Calculated properties

Crystal	Case	Theory	Remark	Isotropic 29Si hyperfine splitting constant of the atom bearing the most spin density, in the +1 charge state [MHz]
O vacancy with added 2 F near the interface of SiO2 on Si(001) (model 3)	0.3 Å into the Si from interface 1	DFT-HSE06	one site in one model; this method missed its lab check	-214.2